First-principles data

compound, space group, system, method, remark, result
α-quartz O2Si, -, "N atom occupying an O lattice site, 5.56% N substitution", LDA, -, cell spin magnetic moment 1 μB; maximum local spin moment 0.862 μB
monoclinic ordered CdSe0.75Te0.25, No. 8, "Sb atom occupying a Cd lattice site (site 1 of 4), 6.25% Sb substitution", PBE+D3(BJ), "doubtful: the moment doesn't fit the electron count, so bands are partly filled on this k-mesh", cell spin magnetic moment 0.778 μB; maximum local spin moment 0.579 μB
Li5Cl3Br2, R-3m, "S substituting for Br, 1 in 8", LDA, "doubtful: the moment doesn't fit the electron count, so bands are partly filled on this k-mesh", cell spin magnetic moment 0.778 μB; maximum local spin moment 0.291 μB
LiBiF6, R-3, "Hf substituting for Bi, 1 in 4", LDA, -, cell spin magnetic moment 1 μB; maximum local spin moment 0.106 μB
trigonal Mg3P2 (magnesium phosphide), No. 164, "neutral Mg vacancy (6-fold site), periodic cell with 30 atoms", r2SCAN, "doubtful: the moment doesn't fit the electron count, so bands are partly filled on this k-mesh", cell spin magnetic moment 0.951 μB; maximum local spin moment 0.049 μB
zinc-blende InSb, F-43m, "neutral Sb-on-In antisite, 32-atom cell", r2SCAN, -, cell spin magnetic moment 0.013 μB; maximum local spin moment 0.001 μB
tetragonal RbCuHfN2 (rubidium copper hafnium nitride), No. 115, "Pd atom occupying a Cu lattice site, substitution level 1/6", PBE, -, cell spin magnetic moment 0.930 μB; maximum local spin moment 0.276 μB
orthorhombic TlPbI3 (thallium lead iodide), No. 63, "Se atom occupying an I lattice site (site 1 of 2), 8.33% Se substitution", PBEsol, doubtful, cell spin magnetic moment 0.245 μB; maximum local spin moment 0.057 μB
trigonal HfZrCrN3 (hafnium zirconium chromium nitride), No. 156, "Mo atom occupying a Cr lattice site, substitution level 1/6", HSE03, -, cell spin magnetic moment 0.209 μB; maximum local spin moment 2.353 μB
trigonal ordered Cd0.5Hg0.5S0.5Te0.5, No. 156, "vanadium atom occupying a Cd lattice site, with 25% vanadium and +0.8% equibiaxial strain parallel to (0001) in the ordered crystal's frame", PBEsol, "doubtful: the moment doesn't fit the electron count, so bands are partly filled on this k-mesh", cell spin magnetic moment 2.483 μB; maximum local spin moment 1.796 μB
Sr2ZrSnO6, I4/m, "neutral Sr vacancy, 30-atom cell", optB88-vdW, "doubtful: the moment doesn't fit the electron count, so bands are partly filled on this k-mesh", cell spin magnetic moment 1.666 μB; maximum local spin moment 0.137 μB
tetragonal Zr3N4 (zirconium nitride), No. 141, "C atom occupying a N lattice site, substitution level 1/16", B3LYP+D3(BJ)-ATM, doubtful, cell spin magnetic moment 0.500 μB; maximum local spin moment 0.180 μB
orthorhombic InAl2N3 (indium aluminum nitride), No. 36, "C atom occupying a N lattice site (3-fold site), 16.7% C substitution", r2SCAN, -, cell spin magnetic moment 1 μB; maximum local spin moment 0.307 μB
trigonal GeMgN2, No. 156, "Fe atom occupying a Ge lattice site, at a (0001) biaxial strain of +2% (ordered structure's axes), site fraction 1/9", PBEsol, -, cell spin magnetic moment 4.001 μB; maximum local spin moment 2.847 μB
monoclinic GeN4Si2, No. 11, "neutral N vacancy (site 3 of 4), periodic cell with 28 atoms", PBE, doubtful, cell spin magnetic moment 0.500 μB; maximum local spin moment 0.168 μB
tetragonal ordered YSc0.5In0.5N2, No. 139, "neutral Y vacancy, periodic cell with 32 atoms", LDA, "doubtful: the moment doesn't fit the electron count, so bands are partly filled on this k-mesh", cell spin magnetic moment 1.321 μB; maximum local spin moment 0.251 μB
wolframite InTaO4, P2/c, "neutral Ta-on-In antisite, 24-atom cell", PBEsol, doubtful, cell spin magnetic moment 0.405 μB; maximum local spin moment 0.173 μB
orthorhombic Ba3AlAs3 (barium aluminum arsenide), No. 64, "neutral As vacancy (next to 2 Al), periodic cell with 28 atoms", PBEsol, "doubtful: the moment doesn't fit the electron count, so bands are partly filled on this k-mesh", cell spin magnetic moment 0.570 μB; maximum local spin moment 0.017 μB
orthorhombic ordered Mg0.75Zn0.25O, No. 65, "neutral Mg vacancy (site 2 of 2), periodic cell with 32 atoms", PBEsol+D3, -, cell spin magnetic moment 2 μB; maximum local spin moment 0.258 μB
rhombohedral ordered In0.5Ga0.5P0.25As0.75, No. 160, "Ge atom occupying an As lattice site (next to 1 Ga and 3 In), 8.33% Ge substitution", HSE06, doubtful, cell spin magnetic moment 0.000 μB; maximum local spin moment 0.000 μB
GeSiO4, C2, "Al substituting for Si, 1 in 6", PBEsol, -, cell spin magnetic moment 1 μB; maximum local spin moment 0.180 μB
rhombohedral O3SiZn, No. 155, "neutral Zn-on-Si antisite, periodic cell with 40 atoms", PBEsol+D3, "doubtful: the moment doesn't fit the electron count, so bands are partly filled on this k-mesh", cell spin magnetic moment 1.662 μB; maximum local spin moment 0.194 μB
matteuccite (H3NaO5S), -, "N atom occupying an O lattice site (site 5 of 5), 10% N substitution", WC, -, cell spin magnetic moment 1 μB; maximum local spin moment 0.826 μB
In5GaS6 (indium gallium sulfide), -, "Ge atom occupying an In lattice site (site 2 of 3) in a sheet, substitution level 1/15", HSE06, doubtful, cell spin magnetic moment 1 μB
baddeleyite-type HfO2, -, "neutral Cu in an interstitial position, periodic cell with 24 atoms", PBEsol, -, cell spin magnetic moment 1 μB; maximum local spin moment 0.183 μB
In2AsSb, P-4m2, "neutral Sb vacancy, 32-atom cell", PBEsol, doubtful, cell spin magnetic moment 0.213 μB; maximum local spin moment 0.017 μB
MgCd2ZnS2O2, Amm2, "N substituting for S (next to 2 Zn), 1 in 8", PBE, -, cell spin magnetic moment 0.926 μB; maximum local spin moment 0.310 μB
tetragonal Mg8NO7, No. 139, dopants far apart, PBEsol, -, cell spin magnetic moment 2 μB; maximum local spin moment 0.473 μB; pair binding energy (negative = bound) -0.299 eV
tetragonal ordered Hf0.25Zr0.5Ti0.25O2, No. 82, "neutral Zr vacancy (4-fold site), periodic cell with 24 atoms", LDA, -, cell spin magnetic moment 4 μB; maximum local spin moment 0.295 μB
trigonal ordered MoSe0.5Te1.5, No. 164, "Bi atom occupying a Te lattice site (site 1 of 3), 5.56% Bi substitution", rev-vdW-DF2, doubtful, cell spin magnetic moment 0.057 μB; maximum local spin moment 0.006 μB
tetragonal PbSn4Se5 (lead tin selenide), No. 139, "As atom occupying a Se lattice site (next to 4 Pb and 2 Sn), 20% As substitution", PBEsol, doubtful, cell spin magnetic moment 0.111 μB; maximum local spin moment 0.034 μB
trigonal ordered Cd0.5Zn0.5Te, No. 156, "Li atom occupying a Cd lattice site, biaxial ε∥ = -0.5% on (0001), 11.1% Li", PBE, doubtful, cell spin magnetic moment 0.295 μB; maximum local spin moment 0.023 μB